HSE06 hybrid DFT predicts that Cu₂GaAl₂ [P-3m1, trigonal] has an atomic volume of 14.9 Å3/atom.

SG4 predicts that beta-TiCu₃ has a DOS within ~0.2 eV of E_F of 0.659 states/eV per atom.

DFT-LDA gives NaBC [P63/mmc] a calculated bandgap of 0.93 eV.

HSE06 hybrid DFT gives Mg₅CdZn₂O₈ [P4/mmm, tetragonal] (5 GPa) an a-axis lattice constant of 3.031 Å, a cell length c of 17.04 Å, a mass density of 5.226 g/cm^3, a mean NN distance of 2.069 Å, a minimum distance from O to its nearest neighbors of 2.036 Å and a maximum first-shell bond length around oxygen of 2.338 Å.

r2SCAN meta-GGA predicts that Al₃AsSb₂ [Imm2, orthorhombic] (3 GPa) (remark: without LO-TO splitting) has a highest-frequency Γ mode without LO–TO splitting of 367 cm⁻¹.

DFT (PBEsol) predicts that KAg2YCl6 [R-3] (on the lattice of KAg2BiCl6) has an ε_s of 8.3.

r2SCAN meta-GGA gives CrB3 [R-3m] a bulk modulus B of 269 GPa.

DFT (PBEsol) predicts that Cs2AgBiCl6 double perovskite [Fm-3m] (-0.8% biaxial strain in the (001) plane) has an ε_s of 13.3.

LDA+SOC gives HfZr₄Cu [P4/mmm, tetragonal] a DOS within ~0.2 eV of E_F of 1.226 states/eV per atom.

DFT-LDA predicts that KNaZn₂As₂ [P-3m1, trigonal] has an atomic volume of 22.3 Å3/atom.

DFT (PBEsol) predicts that CsLaS₂ [R-3m, rhombohedral] (remark: without LO-TO splitting) has a highest-frequency Γ mode without LO–TO splitting of 239 cm⁻¹.

DFT (PBEsol) gives ScCuOTe [P4/nmm, tetragonal] a calculated minimum direct band gap of 0.946 eV.